Task: estimate the r²SCAN+rVV10 result for the reaction C=C + NH3 → C(NH2)-CH of one molecule with one C=C bond in hydrogenated amorphous carbon (a-C:H) with 36% H (modelled as C96H54) (at one 1.32 Å bond picked as typical, with the attacked C bonded to 3 C, and the double bond's other C to 3 C at angles of 116° and 126° to the bond, at the transition state) (remark: the glass is a bond-switching model).
Answer: q_Bader(attacked C) 0.01 e, Bader atomic charge of the other C in the double bond -0.06 e, Bader charge of the molecule-derived N -1.00 e and Bader effective charge of the H atom that undergoes transfer 0.23 e